With PBEsol, we obtain for Ba2SrPt7B2 in #12 a density of electronic states g(E) within roughly 0.4 eV on either side of the Fermi level of 0.248 states/eV per atom. Calculations on a neutral Rh vacancy in Rh4Ni in I4/m (30-atom cell) with HSE06 yield a density of electronic states g(E) within roughly 0.4 eV on either side of the Fermi level of 1.031 states/eV per atom. Calculations on ScZn2 in #194 with vdW-DF2 yield a density of electronic states g(E) within roughly 0.4 eV on either side of the Fermi level of 0.943 states/eV per atom. With PBEsol, we obtain for Zr3TaW8 in #156 a density of electronic states g(E) within roughly 0.4 eV on either side of the Fermi level of 0.564 states/eV per atom, an isotropic shear modulus μ (Hill approximation) of 87.83 GPa, an aggregate Young's modulus Y (VRH) of 234.4 GPa, a frequency of the highest optical mode at Γ in the computed cell of 264.0 1/cm, a ΔH_mix relative to TaW2 (P63/mmc) and ZrW2 (P63/mmc) of -7.236 meV/atom and a ν_VRH of 0.335.